Calculated properties

crystal	system	theory	remark	result
an O vacancy in a stack of monoclinic HfO2(010) between TiN(001) electrodes with 7.5 more O per nm²	4.4 Å from the electrode's outer plane at interface 2, in the monoclinic HfO2, at a site bonded to 3 Hf, 9.4×10¹³ per cm²	r2SCAN	one site in one model; not checked against measurements	E^f at E_F of the metal electrode, vs. O₂ molecules 4.81 eV; energy of O uptake by the electrode from this site onto an interior N site, the N relocating towards or into the interface (negative when downhill) 4.11 eV; O scavenging energy with this site's O substituting at an already empty N site in the electrode (negative = energy gain) -0.37 eV; O transfer energy from this site to the nearer interface (negative = favourable) 2.50 eV
N substituting for O in an orthorhombic Hf₀.₅Zr₀.₅O₂ stack between TiN(111) electrodes with 5.6 nm⁻² excess O	4.0 Å from the electrode's outer plane at interface 1, in the orthorhombic Hf0.5Zr0.5O2, at a site bonded to 2 Hf + 1 Zr, 6.3×10¹³ per cm²	HSE06	one site in one model; run without spin; not checked against measurements	E_f(E_F,electrode) relative to molecular N₂ and molecular O₂ 2.50 eV